Simulation summary

trigonal TlSc8Se3S9 (#164), temperature: 300 | Boltzmann equation in r2SCAN (remark: without scattering by electrons; metallic, and in good metals electrons carry most of the heat; the lattice part leaves out scattering by electrons, so may be too high) | orientation-averaged phonon thermal conductivity at 300 K from r²SCAN Boltzmann transport calculations 1.73 W/(m K) | smallest eigenvalue of the κL tensor at 300 K (r2SCAN-BTE) 0.32 W/(m K) | r2SCAN Boltzmann-transport lattice thermal conductivity anisotropy (highest/lowest direction) at 300 K 7.72
tetragonal Cu2S, temperature: 300 | Boltzmann equation in r2SCAN | orientation-averaged phonon thermal conductivity at 300 K from r²SCAN Boltzmann transport calculations 1.09 W/(m K) | smallest eigenvalue of the κL tensor at 300 K (r2SCAN-BTE) 0.87 W/(m K) | r2SCAN Boltzmann-transport lattice thermal conductivity anisotropy (highest/lowest direction) at 300 K 1.37 | mean relative phonon linewidth at 300 K (BTE, r2SCAN) 6.37 % | wave-like tunneling fraction of the lattice thermal conductivity at 300 K from the Boltzmann transport equation with r2SCAN 20.95 %; vs observed: Cu2S (phase not stated): thermal conductivity = 0.00418 W/(cm K) (293.2 K, electrical conductivity 370 S/cm)